Computed values

formula  space group  system  functional  remark  surface energy [J m⁻²]
CaMg3(CO3)4  R32  (10-11) surface  r2SCAN+rVV10  -  0.7
orthorhombic CaNiC2(100) slab  Amm2  without spin polarization  r²SCAN  -  1.4
hexagonal MnAl3(11-20) slab  P-6m2  -  r²SCAN  -  1.4
orthorhombic TbPtGe2(103) slab  Immm  -  r²SCAN  -  1.1
hexagonal Au5Tl(11-22) slab  P6/mmm  -  r²SCAN  perhaps lowered by a distortion  0.7
rhombohedral Sc2TeSe(01-12) slab  R3m  -  r²SCAN  -  0.7
trigonal HfMn3(01-12) slab  P3m1  -  r²SCAN  -  2.2
orthorhombic V5Co(031) slab  Cmmm  -  r²SCAN  -  2.8